At the GGA-PBEsol level, Ag1 Bi2 F1 O3(010) surface in P2$_1$/m, No. 11 (3.5 Å film) shows a calculated band-gap energy of 2.4 eV.